## InGaZnO4 (amorphous, quench rate = 270 K/ps), 24 In atoms, no defects, quench #2
HSE06 on r²SCAN geometries results
remark: such values missed their lab check, which had only other elements; a learned potential made the glass
mean size of the quadrupole coupling C_Q of ¹¹⁵In (over all): 235 MHz
mean size of the quadrupole coupling C_Q of ¹¹⁵In (over the 11 bonded to 5 O): 241 MHz
mean size of the quadrupole coupling C_Q of ¹¹⁵In (over the 12 bonded to 6 O): 225 MHz